Computed values

| Formula | System | Theory | Remark | log10(k∞,max/s⁻¹) at 200 °C | log10(k∞,max/s⁻¹) at 300 °C | log10(k∞,max/s⁻¹) at 400 °C |
|---|---|---|---|---|---|---|
| gas-phase reaction ReH(CO)5 → Re(CO)5 + H | - | a collision-limit estimate on ωB97M(2)//PBE0-D3(BJ) | not checked against measurements | -18.4 | -12.3 | -8.0 |
| the gas-phase reaction Mo(NH2)6 → Mo(NH2)5 + NH2 | - | a collision-limit estimate on PBE0-D3(BJ) | not checked against measurements | 4.5 | 7.3 | 9.2 |
| gas-phase reaction ZrCpF3 → ZrCpF2 + F | - | a collision-limit estimate on ωB97M(2)//PBE0-D3(BJ) | not checked against measurements | -50.5 | -38.6 | -30.2 |
| gas-phase reaction GaH2(OtBu) → GaH2 + OtBu | - | a collision-limit estimate on ωB97M(2)//PBE0-D3(BJ) | not checked against measurements | -26.1 | -18.3 | -12.9 |
| gas-phase reaction Ta(OH) → Ta + OH | - | a collision-limit estimate on ωB97M-V//PBE0-D3(BJ) | not checked against measurements; spin-orbit coupling is treated only roughly | -33.5 | -24.9 | -18.8 |
| the gas-phase reaction In(NMe2)(OiPr)2 → In(NMe2)(OiPr) + OiPr | - | a collision-limit estimate on ωB97M(2)//PBE0-D3(BJ) | not checked against measurements | -14.3 | -8.2 | -3.9 |
| gas-phase reaction YCp3 → YCp2 + Cp | - | a collision-limit estimate on ωB97M(2)//PBE0-D3(BJ) | not checked against measurements | -23.2 | -15.4 | -10.0 |
| gas-phase reaction CoCl2(C2H4) → CoCl2 + C2H4 | - | a collision-limit estimate on r2SCAN-D4//PBE0-D3(BJ) | not checked against measurements | 7.9 | 9.3 | 10.3 |
| gas-phase reaction HfBr4 → HfBr3 + Br | - | a collision-limit estimate on PBE0-D3(BJ) | not checked against measurements | -30.1 | -21.8 | -15.9 |
| gas-phase reaction Al(NH2)2(NMe2) → Al(NH2)2 + NMe2 | - | a collision-limit estimate on r2SCAN-D4//PBE0-D3(BJ) | not checked against measurements | -19.9 | -13.1 | -8.3 |
| gas-phase reaction AlBr3(PMe3) → AlBr3 + PMe3 | - | a collision-limit estimate on r2SCAN-D4//PBE0-D3(BJ) | not checked against measurements | 1.2 | 4.3 | 6.4 |
| gas-phase reaction AlF3(NHMe2) → AlF3 + HNMe2 | - | a collision-limit estimate on ωB97M-V//PBE0-D3(BJ) | not checked against measurements | -2.5 | 1.1 | 3.6 |
| gas-phase reaction YCp2(NiPr2) → YCp2 + NiPr2 | - | a collision-limit estimate on CCSD(T)//PBE0-D3(BJ) | not checked against measurements; the program warned about an electronic state | -19.2 | -12.2 | -7.3 |
| the gas-phase reaction [Lu(NMe2)3]2 → 2 Lu(NMe2)3 | - | a collision-limit estimate on PBE0-D3(BJ) | not checked against measurements | -10.3 | -5.1 | -1.4 |
| gas-phase reaction BeCl2 → BeCl + Cl | - | a collision-limit estimate on ωB97M-V//PBE0-D3(BJ) | not checked against measurements | -44.0 | -33.5 | -26.0 |
| gas-phase reaction GaMe(NMe2)2 → Ga(NMe2)2 + Me | - | a collision-limit estimate on r2SCAN-D4//PBE0-D3(BJ) | not checked against measurements | -14.1 | -8.5 | -4.6 |
| gas-phase reaction CoCl2(NHMe2) → CoCl2 + HNMe2 | - | a collision-limit estimate on PBE0-D3(BJ) | not checked against measurements | 3.7 | 6.1 | 7.8 |
| gas-phase reaction AsH2(NMe2) → AsH2 + NMe2 | - | a collision-limit estimate on ωB97M(2)//PBE0-D3(BJ) | not checked against measurements | -7.1 | -2.7 | 0.4 |
| the gas-phase reaction Hf(NMe2)3(OPh) → Hf(NMe2)3 + OPh | - | a collision-limit estimate on PBE0-D3(BJ) | not checked against measurements | -28.6 | -20.3 | -14.4 |
| gas-phase reaction Ag(OMe) → Ag + OMe | - | a collision-limit estimate on r2SCAN-D4//PBE0-D3(BJ) | not checked against measurements | -2.1 | 1.0 | 3.2 |
| the gas-phase reaction Si(iBu)4 → Si(iBu)3 + iBu | - | a collision-limit estimate on ωB97M(2)//PBE0-D3(BJ) | not checked against measurements | -19.3 | -12.1 | -7.0 |
| gas-phase reaction Cu(OEt) → Cu + OEt | - | a collision-limit estimate on ωB97M(2)//PBE0-D3(BJ) | not checked against measurements | -12.0 | -7.0 | -3.5 |
| gas-phase reaction InCl2(OtBu) → InCl2 + OtBu | - | a collision-limit estimate on ωB97M(2)//PBE0-D3(BJ) | not checked against measurements | -14.1 | -8.2 | -4.0 |
| gas-phase reaction Lu(OMe)3 → Lu(OMe)2 + OMe | - | a collision-limit estimate on ωB97M-V//PBE0-D3(BJ) | not checked against measurements | -31.5 | -22.9 | -16.9 |
| gas-phase reaction [GaMe2(NMe2)]2 → 2 GaMe2(NMe2) | - | a collision-limit estimate on ωB97M(2)//PBE0-D3(BJ) | not checked against measurements | -0.4 | 3.1 | 5.5 |
| gas-phase reaction InBr3(OMe2) → InBr3 + Me2O | - | a collision-limit estimate on r2SCAN-D4//PBE0-D3(BJ) | not checked against measurements | 8.0 | 9.7 | 10.9 |
| the gas-phase reaction Ta(nBu)Cl4 → TaCl4 + nBu | - | a collision-limit estimate on CCSD(T)//PBE0-D3(BJ) | not checked against measurements | -4.2 | 0.1 | 3.1 |
| gas-phase reaction ZnClBr → ZnBr + Cl | - | a collision-limit estimate on r2SCAN-D4//PBE0-D3(BJ) | not checked against measurements | -29.9 | -21.8 | -16.0 |
| gas-phase reaction NbCl5(PH3) → NbCl5 + PH3 | - | a collision-limit estimate on PBE0-D3(BJ) | not checked against measurements | 10.9 | 12.1 | 12.9 |
| gas-phase reaction Ni(CO)3(py) → Ni(CO)2(py) + CO | py: pyridine | a collision-limit estimate on ωB97M-V//PBE0-D3(BJ) | not checked against measurements; unsure, as CCSD(T) disagrees | 7.2 | 8.9 | 10.1 |
| the gas-phase reaction [ZrF4]2 → 2 ZrF4 | - | a collision-limit estimate on PBE0-D3(BJ) | not checked against measurements | 8.2 | 9.8 | 11.0 |
| gas-phase reaction GaBr3(NMe3) → GaBr3 + NMe3 | - | a collision-limit estimate on ωB97M-V//PBE0-D3(BJ) | not checked against measurements | 2.2 | 5.1 | 7.1 |